Computed values

According to WC, Ge1 Pt7 (Fm3̄m) has a formation energy of -0.15 eV per atom.
At the GGA-PBEsol level, TiTa3B4 (Pmm2) (-1.2% uniaxial strain along [001]) shows a density of states within about 0.2 eV of the Fermi level of 0.245 states/eV per atom, an energy relative to the unstrained cell of 2.573 meV/atom and a uniaxial stress, positive in tension of -6.378 GPa.
At the SevenNet-l3i5 (machine-learned potential) level, Ge5 S1 Se3 Te1 (R3m) (remark: doubtful: it relaxed to a cell whose proportions differ from the given one's by over 8%) shows an elastic constant C44 of 10.91 GPa, a Poisson's ratio (Hill average) of 0.311, a longitudinal speed of sound in a polycrystal of 2.970 km/s, a transverse speed of sound in a polycrystal of 1.555 km/s and an elastic Debye temperature of 178.4 K.
According to GGA-PBEsol, Ag1 In6 Ni1 Pd4 (I4/mmm) has a volume of 17.1 Å³ per atom.
According to rVV10, In1 S2 Sb1 (R3m) ((0001) biaxial strain, ε = +0.75%) has a computed band gap of 0.48 eV.
At the LAK level, Ta2W3 (R-3m) shows a computed band gap of 0.00 eV.
At the HSE level, O3 Pb1 Zr1 (R3̄c) (under +1.5% shear between [11̄00] and [0001]) shows a computed band gap of 3.55 eV.
According to GGA-PBEsol, Ni5 Zn1 (Cmmm) (under uniaxial strain of -3% in the [100] direction) has a volume of 10.6 Å³ per atom.